First-principles data

HSE gives Cs4RbAuO2S in P4/mmm an electron effective mass of 0.89 m_0.
MACE-MPA-0 (machine-learned potential) predicts that Mo1 S2 Te2 V1 in R3m (remark: doubtful: it includes the strain energy of another functional's geometry) has an enthalpy of formation of -0.5 eV per atom.